Calculated properties

- Mn<sub>5</sub>CrO<sub>8</sub> (#12): r²SCAN+U formation energy -2.12 eV per atom
- ZnMn2SnO6 (R3): r²SCAN+U formation energy -1.88 eV per atom
- beta-RbMnCl<sub>3</sub>·2H<sub>2</sub>O: r²SCAN+U formation energy -1.47 eV per atom
- Mg<sub>3</sub>Sn<sub>2</sub>O<sub>7</sub> (#36): r2SCAN formation energy -2.36 eV per atom
- Ba<sub>2</sub>WO<sub>3</sub>F<sub>4</sub> (#9): r2SCAN formation energy -3.46 eV per atom
- EuFe<sub>2</sub>As<sub>2</sub> (#139): r2SCAN formation energy -0.65 eV per atom
- Ag<sub>2</sub>MnSnTe<sub>4</sub> (#121): r²SCAN+rVV10 formation energy -0.22 eV per atom
- Hg2ZnTe3 (Cc): r²SCAN+rVV10 formation energy -0.28 eV per atom